We ran r²SCAN+rVV10 on the band of the O-H stretch of OH bonded to Hf (the lower in wavenumber of 2 such; one mode per cell) at the reacting site after the step O-HfCl2(OH)* + H2O → O-HfCl(OH)2* + HCl (earlier: HfCl4 binds at O-H and loses Cl as HCl, then H2O replaces the grafted group's Cl with OH, releasing HCl) on (101)-oriented alpha-cristobalite SiO₂ with 4.9 Q3 Si-OH surface sites per nm² (simulation cell of 1.6 nm²) (remark: not checked against measurements; the product may have lower forms) and found that its IR intensity per cell from the dynamic dipole normal to the surface is 21 km/mol.